## breaking of the Si–O bond in the SiO2 model compound Si(OSiH3)3-OH by HF combined with H3PO4 under aqueous conditions, 3 more waters included explicitly, 1 mol dm⁻³ etchant with its components already associated, proceeds associatively
ωB97M-V/C-PCM//B3LYP-D4 results
remark: this method missed its lab check
product-complex free energy at 25 °C, referenced to the free reactants: 22.7 kJ mol⁻¹

## aqueous cleavage of the Si-O bond of Si(OH)3-OSi(OH)3 (a cluster model of SiO2) by water (helped by NH4⁺), 3 added explicit waters, c(etchant) = 1 mol/L, along the associative path
ωB97M-V/SMD//B3LYP-D4 results
remark: this method missed its lab check
product-complex free energy at 25 °C, referenced to the free reactants: 27.1 kJ mol⁻¹